Calculated properties

At the SCAN0 level, tetragonal Al4AsNP2 (P-4m2, #115) shows a calculated Eg^dir of 2.570 eV.
According to DD-r2SCANH, cubic Li3PS4 (lithium thiophosphate) (P-43m, #215) has a calculated Eg^dir of 6.007 eV.
According to HSE06 hybrid DFT, Ca4Se3Te (I4/mmm) has a calculated Eg^dir of 2.798 eV.
According to DD-RSH-CAM, Zn4SeS2Te (Cm) (+3.6% uniaxial strain along [100]) has a calculated Eg^dir of 1.921 eV.
At the DD-r2SCANH level, Ti2PtNiGe2 (R3m) (-1% uniaxial strain along [0001]) shows a calculated Eg^dir of 1.592 eV.
According to evGW0@r2SCAN, monoclinic Sc2SeTe2 (Cc, #9) (+3% shear strain between [010] and [001]) has a calculated Eg^dir of 1.869 eV.
According to r2SCAN meta-GGA, rhombohedral Al4As2PSb (R3m, #160) has a calculated Eg^dir of 1.174 eV.
At the evGW@r2SCAN level, hexagonal ordered ZnS0.5Se0.5 (P63mc, #186) shows a calculated Eg^dir of 3.247 eV.